Simulation summary

Task: estimate the MACE-MPA-0 (machine-learned potential) result for TaNb4As5 in C2/m.
Answer: formation enthalpy -0.33 eV per atom